r²SCAN predicts that Ta3Ti3Ge2 [No. 155] ((1,1) superlattice) has a calculated band-gap energy of 0.00 eV.
r²SCAN+D3(BJ) predicts that PtTeS [No. 156] has a calculated band-gap energy of 0.00 eV.
GGA-PBEsol predicts that L12 FePt3 (remark: not the ground state) has a calculated band-gap energy of 0.00 eV.
GW (G0W0@r²SCAN) gives In2BrCl [No. 59] ((2,2) superlattice) a calculated band-gap energy of 2.10 eV.